First-principles data

r2SCAN+rVV10 run on Cu2FeInTe4 [I-4, no. 82] finished: shear modulus = 18.7 GPa, Young's modulus = 50.5 GPa, Poisson ratio = 0.35, density = 6.02 g/cm³, hydrostatic bulk modulus = 55.1 GPa, universal anisotropy index = 0.64
r²SCAN run on Y2NiIrAl [Imm2, no. 44] finished: states at the Fermi level = 0.74 per eV per atom
r²SCAN run on Dy3BiO7 [Cmcm] finished: formation energy = -3.0 eV/atom
r²SCAN run on La2Rh3Ir2B4 [Fmmm, no. 69] finished: unscreened plasma energy of free electrons = 2.63 eV, least unscreened plasma energy over polarisations = 1.88 eV, lowest plasmon = 13.17 eV, sunlight absorbed by an opaque piece = 48 %, daylight through a 10 nm film = 25 %, width of hyperbolic range = 0.00 eV
r²SCAN run on Ca2Cu9Zn3 [C222] finished: permittivity at 633 nm (ε1) = -17, permittivity at 633 nm (ε2) = 11
r²SCAN run on Sc2Co3Ga4 [Fmmm, no. 69] finished: states at the Fermi level per eV per atom of its element (Sc 3d) = 0.49, states at the Fermi level per eV per atom of its element (Co 3d) = 0.46, states at the Fermi level per eV per atom of its element (Ga 4s) = 0.032, states at the Fermi level per eV per atom of its element (Ga 4p) = 0.22
r²SCAN run on FeCo3 [P4/nmm, no. 129] finished: electrons per atom (filled shells, Fe 3d) = 6.7, band centre from the Fermi level (filled shells, Fe 3d) = -3.32 eV, electrons per atom (filled shells, Co 3d) = 7.7, band centre from the Fermi level (filled shells, Co 3d) = -3.12 eV
r²SCAN run on Fe4Ni5Pt4 [I4/m, no. 87] finished: sizes of spin moments (with spin-orbit coupling, Fe) = 3.26 μB, sizes of spin moments (with spin-orbit coupling, Ni) = 0.83 μB, sizes of spin moments (with spin-orbit coupling, Pt) = 0.36 μB, net spin moment (with spin-orbit coupling) = 17.84 μB per formula unit